{"formula": "zinc-blende AlSb", "case": "-1.5% biaxial strain parallel to (110)", "xc": "AM05", "calculated minimum direct band gap [eV]": 1.507, "lab value": "unstrained AlSb (F-43m): smallest direct gap = 2.32 eV"}
{"formula": "Al4 Mg1 Sr1", "sg": "P6/mmm, hexagonal", "case": "+1% strain applied along the [11-20] axis", "xc": "HISS", "DOS near EF (about ±0.2 eV) [states/eV per atom]": 0.378}
{"formula": "Li1 Rh1 Sn1 Ti1", "sg": "F-43m, cubic", "xc": "PBEsol", "remark": "doubtful", "hole effective mass mh* harmonically averaged over directions [m₀]": 1.091}
{"formula": "Hg3 Se4 Te2 Zn3", "sg": "Cm, monoclinic", "case": "1.5 GPa", "xc": "r2SCAN", "lowest Γ-point phonon frequency excluding acoustic modes (imaginary reported as negative) [1/cm]": 14.23}
{"formula": "Ni2 Pt7", "sg": "P-31m, trigonal", "case": "+0.8% biaxial strain parallel to (11-20)", "xc": "PBEsol", "DOS near EF (about ±0.2 eV) [states/eV per atom]": 1.594, "spin polarization P close to the Fermi level [%]": -41.18, "maximum spin magnetic moment on a single atom [μ_B]": 0.886, "strain energy [meV/atom]": 2.234, "⟨σ∥⟩ (tension positive) [GPa]": 3.134}
{"formula": "C1 Mg1 Ni1 Rh2", "sg": "P4/mmm, tetragonal", "case": "-2.4% biaxial (110) strain at constant perpendicular cell length", "xc": "LDA", "DOS near EF (about ±0.2 eV) [states/eV per atom]": 0.256, "strain energy [meV/atom]": 23.55, "⟨σ∥⟩ (tension positive) [GPa]": -13.90}
{"formula": "As2 Cd1", "sg": "I4122, tetragonal", "xc": "PET-OMAD-S (machine-learned potential)", "average volume per atom [A^3/atom]": 25}
{"formula": "NaLi2BiCl6", "sg": "R3", "case": "on the lattice of NaLi2BiBr6", "xc": "PET-OMat-S (machine-learned potential)", "remark": "without LO-TO splitting", "ω_max(Γ) [1/cm]": 309}
{"formula": "Au2 S1 Se3 Tl2", "sg": "Amm2, orthorhombic", "xc": "PBEsol", "remark": "without LO-TO splitting", "ω_max(Γ) [1/cm]": 302}
{"formula": "Sc1 Y1 Zn2", "sg": "Fm-3m, cubic", "xc": "r2SCAN", "DOS near EF (about ±0.2 eV) [states/eV per atom]": 0.854, "average Fermi velocity [10⁵ m/s]": 3.570, "polarization-averaged intraband plasma energy [eV]": 4.187, "ρ0λ averaged over transport directions [10⁻¹⁶ Ω m²]": 12.18}
{"formula": "Ga1 Ru1 Sr2", "sg": "R3m, rhombohedral", "xc": "SevenNet-l3i5 (machine-learned potential)", "compression modulus [GPa]": 26}
{"formula": "Co2 Ge2 La1", "sg": "I4/mmm, tetragonal", "xc": "PET-OMAD-S (machine-learned potential)", "remark": "without LO-TO splitting", "ω_max(Γ) [1/cm]": 290}
{"formula": "S5 Ta2", "sg": "C2/c, monoclinic", "xc": "HSE06", "calculated minimum direct band gap [eV]": 1.128}
{"formula": "Bi2 Se1 Te2", "sg": "Immm, orthorhombic", "xc": "vdW-DF3-opt2", "average volume per atom [A^3/atom]": 34}
{"formula": "Li2AuCu3", "sg": "P4/mmm", "xc": "HSE06", "calculated bandgap energy [eV]": 0.0}
{"formula": "B2 Mo1 Sc1", "sg": "Amm2, orthorhombic", "xc": "PBEsol", "remark": "without LO-TO splitting", "ω_max(Γ) [1/cm]": 743}
{"formula": "Hf1 S1 Se7 Sn3", "sg": "P3m1, trigonal", "case": "+2.4% biaxial strain parallel to (0001)", "xc": "r2SCAN+D3(BJ)", "unit-cell parameter a [Å]": 3.877, "lattice parameter c [Å]": 24.31, "density ρ [g/cm3]": 5.875, "average nearest-neighbour interatomic distance [Å]": 2.703, "shortest Hf nearest-neighbour distance [Å]": 2.695, "longest Hf bond length in the first coordination shell [Å]": 2.696}
{"formula": "Ni2 Sc2 Sn1", "sg": "Immm, orthorhombic", "xc": "PBEsol", "DOS near EF (about ±0.2 eV) [states/eV per atom]": 0.663, "VRH shear modulus G [GPa]": 33.33, "Hill-averaged Young's modulus [GPa]": 91.24, "Hill-averaged Poisson ratio": 0.369, "polycrystalline longitudinal elastic wave velocity vl [km/s]": 4.976, "polycrystalline transverse sound velocity [km/s]": 2.270}
{"formula": "ordered Cd0.75Hg0.25S", "sg": "P-43m, cubic", "xc": "PBEsol", "remark": "without LO-TO splitting", "ω_max(Γ) [1/cm]": 284}
{"formula": "Pt2Mo-type VNi2", "sg": "Immm", "xc": "HSE12s", "remark": "without LO-TO splitting", "ω_max(Γ) [1/cm]": 285}
{"formula": "Fe3 N2", "sg": "I4/mmm, tetragonal", "case": "+1.5% strain applied along the [100] axis", "xc": "PBEsol+SOC", "remark": "not the ground state", "calculated bandgap energy [eV]": 0.0}
{"formula": "Cs2 La2 S1 Se3", "sg": "P3m1, trigonal", "case": "+1.5% biaxial (0001) strain at constant perpendicular cell length", "xc": "HSE06", "calculated bandgap energy [eV]": 3.1}
{"formula": "Hf1 La1 Nb1 O6", "sg": "P-31c, trigonal", "case": "-0.5% biaxial strain parallel to (0001)", "xc": "r2SCAN+D3(BJ)-ATM", "remark": "without LO-TO splitting", "ω_max(Γ) [1/cm]": 727}
{"formula": "Cd5ZnSe4Te2", "sg": "P3m1", "xc": "PBEsol", "VRH shear modulus G [GPa]": 14.60, "Hill-averaged Young's modulus [GPa]": 39.78, "C11 [GPa]": 66.35, "C12 [GPa]": 39.52, "C13 [GPa]": 34.61, "C33 [GPa]": 83.87}